Computed values

optB88-vdW//rev-vdW-DF2 predicts that the reaction Al(C2H5)(CH3)* → Al(CH3)* + C2H5* on Al-terminated Al3Ta(110) (remark: this method puts whole depositions too far uphill) has a reaction energy with each species adsorbed separately of 0.25 eV.